Computed values

crystal; system; method; remark; width of a shear domain wall (Frenkel-Kontorova model) [nm]
a parallel bilayer of MoSi2N4 sliding from AbBcBbA BcCaCcB to AbBcBbA CaAbAaC stacking; at -2% biaxial strain, sites lettered from the bottom, anions in capitals; rev-vdW-DF2; the same calculation in r2SCAN+rVV10 missed its lab check; 7.95
bilayer α-In2Se3-type In2S3 with both fourfold sides at the interface, sliding from AcBbA BcCaB to AcBbA CaAbC stacking; at -4% biaxial strain, sites lettered from the bottom, anions in capitals; r2SCAN+rVV10; "this method missed its lab check; a layer's own planes slip at some shifts, so it may keep its form only by symmetry"; 4.20